Calculated properties

C14 HfFe2 (P63/mmc), (0001) surface, ending in Hf over Fe | DFT (r2SCAN) | work function 3.85 eV
Ca4Ti4O11 (P1), (100) surface, ending in O over O and Ca2Ti2 | DFT (r2SCAN) | work function 2.84 eV
Co20Al3B6 (Fm-3m), (100) surface, ending in half a plane of Al over B | DFT (r2SCAN) | work function 4.60 eV
(001)-oriented GaPdZnO4 surface (C2/m, No. 12), Zn-terminated, with O beneath | DFT (r2SCAN) | work function 5.35 eV
(10-1)-oriented Ta5TiC3 surface (C2/m, No. 12), TiTa2-terminated, with Ta6C6 beneath | DFT (r2SCAN) | work function 3.68 eV
(10-10)-oriented hexagonal vanadium diboride surface, terminated by half a plane of V, with B beneath | DFT (r2SCAN) | work function 3.62 eV; vs expt.: VB2 (P6/mmm): work function = 3.95 eV (thermionic emission)
hexagonal Mn5Si3 (P63/mcm), (0001) surface, ending in 2 Mn over Mn3Si3 | DFT (r2SCAN) | work function 3.82 eV
(0001)-oriented RhZnF6 surface (R-3, No. 148), terminated by 3 F, with Rh beneath | DFT (r2SCAN) | work function 8.92 eV
ScZr2N3 (P-3m1), (10-11) surface, ending in half a plane of N over Zr, N and Sc | DFT (r2SCAN) | work function 3.05 eV
(110)-oriented PtNi7 surface (Fm-3m, No. 225), Ni3Pt-terminated, with 4 Ni beneath | DFT (r2SCAN) | work function 4.40 eV
(110)-oriented VTi3N4 surface (Pm-3m, No. 221), Ti2N2-terminated, with TiVN2 beneath | DFT (r2SCAN) | work function 3.22 eV
(110)-oriented HgAg2GeTe3S surface (Cm, No. 8), terminated by half a plane of Te, with Hg beneath | r2SCAN+rVV10 | work function 5.09 eV
LaRh2B2C (I4/mmm), (001) surface, ending in B over 2 Rh | DFT (r2SCAN) | work function 5.54 eV
(103)-oriented HgHf2 surface (I4/mmm, No. 139), HgHf2-terminated, with HgHf2 beneath | DFT (r2SCAN) | work function 4.34 eV
(11-21)-oriented Ga2Ir3Y surface (P6/mmm, No. 191), YIr2Ga2-terminated, with Ir beneath | DFT (r2SCAN) | work function 4.45 eV
(01-12)-oriented Ti8C5 surface (R-3m, No. 166), Ti4C3-terminated, with Ti4C2 beneath | DFT (r2SCAN) | work function 3.96 eV
(0001)-oriented PbAgEr surface (P-62m, No. 189), Ag3Pb2-terminated, with Er3Pb beneath | DFT (r2SCAN) | work function 4.62 eV
(100)-oriented AlRhY4 surface (F-43m, No. 216), terminated by 4 Y, with Y beneath | DFT (r2SCAN) | work function 2.90 eV
(100)-oriented CuPt3La2Si4 surface (P-4m2, No. 115), LaPtCuSi2-terminated, with LaPt2Si2 beneath | DFT (r2SCAN) | work function 3.99 eV
(10-11)-oriented D88 pentatitanium trisilicide surface, terminated by 2 Ti, with Si beneath | DFT (r2SCAN) | work function 3.51 eV; vs expt.: Ti5Si3 (P63/mcm): work function = 3.71 eV
NpSi (Cmcm), (001) surface, ending in Si over 2 Np | DFT (r2SCAN) | work function 4.01 eV
(101)-oriented AuCa2 surface (Pnma, No. 62), CaAu-terminated, with Ca beneath | DFT (r2SCAN) | work function 2.98 eV
(0001)-oriented Fe3Sc2Si surface (P6_3/mmc, No. 194), Si-terminated, with Sc beneath | DFT (r2SCAN) | work function 3.91 eV
(10-11)-oriented NiFeP2O8 surface (R3, No. 146), O-terminated, with O, PO (out of PO2) and O beneath | DFT (r2SCAN) | work function 8.06 eV
(10-11)-oriented Al2Co3Mn surface (P-3m1, No. 164), terminated by half a plane of Co, with 3 Al beneath | DFT (r2SCAN) | work function 4.35 eV
(100)-oriented Sn4ZnPd3La2 surface (P-4m2, No. 115), LaPdZnSn2-terminated, with LaPd2Sn2 beneath | DFT (r2SCAN) | work function 4.07 eV
LaIr5 (P6/mmm), (10-10) surface, ending in LaIr over Ir | DFT (r2SCAN) | work function 3.20 eV
(10-11)-oriented hexagonal tungsten monocarbide surface (P-6m2, No. 187), C-terminated, with W beneath | DFT (r2SCAN) | work function 4.45 eV; vs expt.: WC (P-6m2): work function = 3.6 eV (Richardson constant 2.7 A/cm2K2)
(1-10)-oriented SnZnCu2Se3S surface (P1, No. 1), ZnSe-terminated, with CuSe beneath | DFT (r2SCAN) | work function 5.52 eV
(102)-oriented Al4IrNiSc2 surface (Amm2, No. 38), Sc-terminated, with Al beneath | DFT (r2SCAN) | work function 3.87 eV
La7GaBi2N2 (I4/mmm), (101) surface, ending in Bi over La | r2SCAN+rVV10 | work function 3.14 eV
(001)-oriented Al6NiCa surface (P4/mmm, No. 123), terminated by half a plane of Ca, with Al beneath | DFT (r2SCAN) | work function 3.42 eV